formula & space group & case & functional & hole mass (harmonic mean over directions) [m_e] \\
\hline
AuRbSe & Cmcm, orthorhombic & +2.4% isotropic strain within the (100) plane & r2SCAN meta-GGA & 0.820 \\